Calculated properties

According to HSE06 hybrid DFT, C substituting for O (C<sub>O</sub>) in monoclinic hafnium oxide (P2<sub>1</sub>/c, monoclinic) (charge +1, spin 1/2, on the O site with 3 Hf at a mean 2.08 Å, about C1 symmetry, nucleus: O with 3 Hf at 2.05 to 2.13 Å, 2.72 Å from the atom with the most spin) (remark: the sign means little, as η is near 1) has a nuclear quadrupole coupling constant of ¹⁷O of -0.76 MHz and an asymmetry of the EFG tensor of 0.95. At the r2SCAN on HSE06 geometries level, the complex formed by an interstitial H atom and a missing Si atom (H<sub>i</sub>–V<sub>Si</sub>) in alpha-quartz silica (P3<sub>2</sub>21, trigonal) (charge +1, spin 1, about C1 symmetry, nucleus: O with 2 Si at 1.69 to 1.70 Å, part of the defect, 2.87 Å from the atom with the most spin) shows a nuclear quadrupole coupling constant of ¹⁷O of -7.48 MHz and a net spin within the atom's Voronoi cell of 0.001 electrons.